Simulation summary

| Compound | Symmetry | Case | Functional | Result |
|---|---|---|---|---|
| Sr$_4$TaNb$_3$O$_{14}$ | No. 38 | - | SevenNet-l3i5 (machine-learned potential) | average volume per atom 15 A^3/atom |
| Cu$_3$AgZn$_2$Ge$_2$Se$_8$ | No. 5 | - | PET-OMat-S (machine-learned potential) | G$_H$ 23.62 GPa; Hill-averaged Young's modulus 62.20 GPa; maximum zone-centre vibrational frequency of the computational cell 249.3 cm⁻¹; mixing energy relative to Ag$_2$ZnGeSe$_4$ and Cu$_2$ZnGeSe$_4$ in the I$\bar{4}$2m structure 6.691 meV/atom; polycrystalline Poisson's ratio ν (Hill average) 0.317; longitudinal sound speed in the polycrystalline material 4.049 km/s |
| Co2AlSi | Fm-3m | (110) surface, 3.9 Å film | DFT (PBEsol) | average distance from each atom to its closest neighbor 2.367 Å; slab thickness d between the centres of the outermost atoms 2.401 Å; smallest interatomic separation 2.330 Å |
| (10$\bar{1}$0) PtAg$_5$ surface | No. 189 | 4.3 Å film | EAM (force field) | surface formation energy 1.2 J/m² |